DFT results

* cubic intermetallic MgPt2In (space group Fm-3m, No. 225), wavelength: 633, thickness: 10: GGA-PBEsol b* value -2, chroma √(a*² + b*²) 5, fraction of incident solar radiation absorbed by a flat surface 30 %, T_vis (daylight, 10 nm thick film) 38 %, spectral bandwidth of optical hyperbolicity 0.00 eV, difference in %R between polarizations (λ = 633 nm) 0 points
* hexagonal intermetallic Ca2Pb (space group P6_3/mmc, No. 194), wavelength: 300, thickness: 10: r²SCAN b* value 6, chroma √(a*² + b*²) 8, fraction of incident solar radiation absorbed by a flat surface 50 %, T_vis (daylight, 10 nm thick film) 14 %, spectral bandwidth of optical hyperbolicity 0.00 eV, difference in %R between polarizations (λ = 300 nm) 6 points
* tetragonal barium palladium telluride (BaPd2Te2) (space group I4/mmm, No. 139), wavelength: 633, thickness: 10: GGA-PBE b* value -3, chroma √(a*² + b*²) 3, fraction of incident solar radiation absorbed by a flat surface 53 %, daylight transmission through a film of thickness 10 nm 46 %, spectral bandwidth of optical hyperbolicity 0.33 eV
* Pd2AsTe3Se3 (space group R3), wavelength: 633, thickness: 10: r²SCAN b* value 3, chroma √(a*² + b*²) 4, fraction of incident solar radiation absorbed by a flat surface 23 %, T_vis (daylight, 10 nm thick film) 16 %, spectral bandwidth of optical hyperbolicity 0.00 eV, difference in %R between polarizations (λ = 633 nm) 3 points
* Ni4P5S3 (space group R3), wavelength: 633, thickness: 200: r²SCAN b* value -2, chroma √(a*² + b*²) 2, fraction of incident solar radiation absorbed by a flat surface 51 %, T_vis (daylight, 200 nm thick film) 0.0 %, spectral bandwidth of optical hyperbolicity 0.00 eV, difference in %R between polarizations (λ = 633 nm) 2 points
* hexagonal scandium telluride (ScTe) (space group P6_3/mmc, No. 194), wavelength: 800, thickness: 10: r²SCAN b* value 2, chroma √(a*² + b*²) 20, fraction of incident solar radiation absorbed by a flat surface 50 %, daylight transmission through a film of thickness 10 nm 70 %, spectral bandwidth of optical hyperbolicity 0.00 eV
* tetragonal Ba2NbO2F3 (space group I-4m2, No. 119), wavelength: 633, thickness: 10: r2SCAN+rVV10 b* value 16, chroma √(a*² + b*²) 16, fraction of incident solar radiation absorbed by a flat surface 70 %, T_vis (daylight, 10 nm thick film) 78 %, spectral bandwidth of optical hyperbolicity 0.89 eV, difference in %R between polarizations (λ = 633 nm) 32 points
* tetragonal actinium aluminum silicide (AcAl2Si2) (space group I4/mmm, No. 139), wavelength: 555, thickness: 10: GGA-PBEsol b* value 4, chroma √(a*² + b*²) 4, fraction of incident solar radiation absorbed by a flat surface 31 %, T_vis (daylight, 10 nm thick film) 14 %, spectral bandwidth of optical hyperbolicity 0.00 eV, difference in %R between polarizations (λ = 555 nm) 11 points
* cubic intermetallic LiCaCd2 (space group Fm-3m, No. 225), wavelength: 350, thickness: 10: GGA-PBEsol b* value 34, chroma √(a*² + b*²) 34, fraction of incident solar radiation absorbed by a flat surface 22 %, T_vis (daylight, 10 nm thick film) 63 %, spectral bandwidth of optical hyperbolicity 0.00 eV, difference in %R between polarizations (λ = 350 nm) 0 points
* Th2SiP (space group R-3m), wavelength: 633, thickness: 10: GGA-PBEsol b* value -1, chroma √(a*² + b*²) 2, fraction of incident solar radiation absorbed by a flat surface 54 %, T_vis (daylight, 10 nm thick film) 30 %, spectral bandwidth of optical hyperbolicity 0.00 eV, difference in %R between polarizations (λ = 633 nm) 6 points
* trigonal strontium magnesium phosphide (Sr2Mg7P) (space group P-3, No. 147), wavelength: 850, thickness: 10: r²SCAN b* value 2, chroma √(a*² + b*²) 3, fraction of incident solar radiation absorbed by a flat surface 20 %, T_vis (daylight, 10 nm thick film) 26 %, spectral bandwidth of optical hyperbolicity 0.34 eV, difference in %R between polarizations (λ = 850 nm) 16 points
* Y3C3SCl (space group C2/m), wavelength: 633, thickness: 10: r2SCAN+rVV10 b* value 3, chroma √(a*² + b*²) 4, fraction of incident solar radiation absorbed by a flat surface 47 %, T_vis (daylight, 10 nm thick film) 81 %, spectral bandwidth of optical hyperbolicity 1.59 eV, difference in %R between polarizations (λ = 633 nm) 72 points
* cubic intermetallic PdBe5 (space group F-43m, No. 216), wavelength: 633, thickness: 10: r²SCAN b* value 11, chroma √(a*² + b*²) 11, fraction of incident solar radiation absorbed by a flat surface 51 %, T_vis (daylight, 10 nm thick film) 24 %, spectral bandwidth of optical hyperbolicity 0.00 eV, difference in %R between polarizations (λ = 633 nm) 0 points
* rhombohedral tantalum gallium tin carbide (Ta2Ga6SnC) (space group R-3m, No. 166), wavelength: 532, thickness: 10: GGA-PBEsol b* value -1, chroma √(a*² + b*²) 2, fraction of incident solar radiation absorbed by a flat surface 20 %, T_vis (daylight, 10 nm thick film) 7 %, spectral bandwidth of optical hyperbolicity 0.00 eV, difference in %R between polarizations (λ = 532 nm) 1 points
* trigonal intermetallic Mg2TiPd3 (space group P-3m1, No. 164), wavelength: 633, thickness: 10: GGA-PBEsol b* value 11, chroma √(a*² + b*²) 11, fraction of incident solar radiation absorbed by a flat surface 38 %, T_vis (daylight, 10 nm thick film) 32 %, spectral bandwidth of optical hyperbolicity 0.00 eV, difference in %R between polarizations (λ = 633 nm) 1 points
* Y3H4O2 (space group I4/mmm), wavelength: 633, thickness: 10: GGA-PBE b* value -20, chroma √(a*² + b*²) 20, fraction of incident solar radiation absorbed by a flat surface 71 %, daylight transmission through a film of thickness 10 nm 93 %, spectral bandwidth of optical hyperbolicity 0.00 eV
* hexagonal Hf3N2S (space group P-6m2, No. 187), wavelength: 633, thickness: 10: r²SCAN b* value 4, chroma √(a*² + b*²) 5, fraction of incident solar radiation absorbed by a flat surface 40 %, T_vis (daylight, 10 nm thick film) 22 %, spectral bandwidth of optical hyperbolicity 0.00 eV, difference in %R between polarizations (λ = 633 nm) 25 points
* tetragonal thallium barium copper oxide (Tl2Ba2CuO6) (space group I4/mmm, No. 139), wavelength: 633, thickness: 200: GGA-PBEsol b* value -3, chroma √(a*² + b*²) 4, fraction of incident solar radiation absorbed by a flat surface 75 %, T_vis (daylight, 200 nm thick film) 4 %, spectral bandwidth of optical hyperbolicity 0.71 eV, difference in %R between polarizations (λ = 633 nm) 14 points
* orthorhombic intermetallic MgZnGa (space group Imm2, No. 44), wavelength: 300, thickness: 10: GGA-PBEsol b* value -1, chroma √(a*² + b*²) 1, fraction of incident solar radiation absorbed by a flat surface 14 %, T_vis (daylight, 10 nm thick film) 11 %, spectral bandwidth of optical hyperbolicity 0.00 eV, difference in %R between polarizations (λ = 300 nm) 3 points
* hexagonal thallium niobium telluride (TlNbTe2) (space group P-6m2, No. 187), wavelength: 633, thickness: 10: r²SCAN b* value 3, chroma √(a*² + b*²) 4, fraction of incident solar radiation absorbed by a flat surface 60 %, T_vis (daylight, 10 nm thick film) 43 %, spectral bandwidth of optical hyperbolicity 0.18 eV, difference in %R between polarizations (λ = 633 nm) 7 points
* tetragonal Ti3O4F2 (space group P4/mmm, No. 123), wavelength: 633, thickness: 10: GGA-PBEsol b* value 32, chroma √(a*² + b*²) 47, fraction of incident solar radiation absorbed by a flat surface 50 %, T_vis (daylight, 10 nm thick film) 89 %, spectral bandwidth of optical hyperbolicity 0.68 eV, difference in %R between polarizations (λ = 633 nm) 47 points
* monoclinic potassium copper sulfide (KCu2S2) (space group C2/m, No. 12), wavelength: 633, thickness: 10: GGA-PBE b* value 2, chroma √(a*² + b*²) 2, fraction of incident solar radiation absorbed by a flat surface 72 %, daylight transmission through a film of thickness 10 nm 80 %, spectral bandwidth of optical hyperbolicity 0.31 eV
* trigonal intermetallic TiMoRe (space group P-3m1, No. 164), wavelength: 633, thickness: 10: GGA-PBEsol b* value 5, chroma √(a*² + b*²) 5, fraction of incident solar radiation absorbed by a flat surface 34 %, T_vis (daylight, 10 nm thick film) 14 %, spectral bandwidth of optical hyperbolicity 0.00 eV, difference in %R between polarizations (λ = 633 nm) 2 points